With r2SCAN+rVV10, we obtain for K2MnHf2Se6 (C2/m) a calculated direct gap Eg^dir of 1.37 eV and a calculated Eg (with SOC) of 1.37 eV. With DFT-r2SCAN, we obtain for Ca3IrCu (Pmmn) an energy width ΔE of the hyperbolic window of 0.00 eV and an average interband ε₂ between 800 and 2500 nm of 29. With DFT-r2SCAN, we obtain for TaNb4S8 (P63/mmc) a Fermi-level density of states of 0.26 per eV per atom. With r2SCAN+rVV10, we obtain for RbAgCmTe3 (Cmcm) an average atomic basin volume of rubidium from Bader analysis of 28.3 Å3, an average atomic basin volume of silver from Bader analysis of 22.8 Å3, an average QTAIM atomic volume of Cm of 21.5 Å3 and an average atomic basin volume of tellurium from Bader analysis of 43.4 Å3.